Computed values

r²SCAN gives a B dopant on a Si site (B<sub>Si</sub>) (site 4 of 6) in Ge2 Si3 Sn2 (Cm, No. 8) (1 in 18) a cell length a of 7.076 Å, a unit cell dimension b of 4.086 Å, a unit cell dimension c of 23.69 Å, a ⟨d⟩ from the doped site to its 4 NNs of 2.167 Å and a ΔV<sub>atom</sub>/V<sub>atom</sub> of -2.033 %. r²SCAN predicts that an Y dopant on a Ba site (Y<sub>Ba</sub>) in Ba2 Ir1 Nb1 O6 (Fm-3m, No. 225) (1 in 6) has a cell length a of 8.127 Å, a ⟨d⟩ from the doped site to its 12 NNs of 2.758 Å and a ΔV<sub>atom</sub>/V<sub>atom</sub> of 0.100 %. r²SCAN predicts that a W dopant on a vanadium site (W<sub>V</sub>) in K3 O8 V1 (I-42m, No. 121) (1 in 4) has a cell length a of 6.724 Å, a unit cell dimension c of 7.644 Å, a ⟨d⟩ from the doped site to its 8 NNs of 1.968 Å and a ΔV<sub>atom</sub>/V<sub>atom</sub> of 1.324 %. r²SCAN predicts that a Pd dopant on a Pt site (Pd<sub>Pt</sub>) in Al4 Pt3 Rh1 (R3, No. 146) (1 in 12) has a cell length a of 6.869 Å, a unit cell dimension c of 8.408 Å, a ⟨d⟩ from the doped site to its 13 NNs of 2.781 Å and a ΔV<sub>atom</sub>/V<sub>atom</sub> of -0.060 %. r²SCAN gives a Se dopant on a P site (Se<sub>P</sub>) (site 3 of 3) in Ga1 In6 P7 (R3, No. 146) (1 in 14) a cell length a of 11.00 Å, a unit cell dimension c of 10.18 Å, a ⟨d⟩ from the doped site to its 4 NNs of 2.696 Å and a ΔV<sub>atom</sub>/V<sub>atom</sub> of 2.026 %. HSE gives Fr5RbH2Cl4 (P3m1) (far pair) a cell length a of 9.784 Å, a unit cell dimension c of 12.06 Å and a shortest Rb–Rb distance of 6.825 Å. HSE gives a Pt dopant on a Si site (Pt<sub>Si</sub>) in chalcopyrite magnesium silicon arsenide (1 in 16) a cell length a of 5.943 Å, a unit cell dimension c of 10.63 Å, a ⟨d⟩ from the doped site to its 4 NNs of 2.419 Å and a ΔV<sub>atom</sub>/V<sub>atom</sub> of 0.192 %. r²SCAN+rVV10 predicts that a Ga dopant on a Nb site (Ga<sub>Nb</sub>) in 2H-niobium diselenide (P6<sub>3</sub>/mmc, No. 194) (1 in 8) has a cell length a of 3.492 Å, a unit cell dimension c of 13.11 Å, a ⟨d⟩ from the doped site to its 6 NNs of 2.713 Å and a ΔV<sub>atom</sub>/V<sub>atom</sub> of 2.382 %.